Q: What does DFT-r2SCAN give for the W_Cu–W_Cu defect pair in copper (Cu) (Fm-3m) (supercell, N_sites = 108)?
A: The W–W distance in the lowest-energy configuration found is 2.48 Å.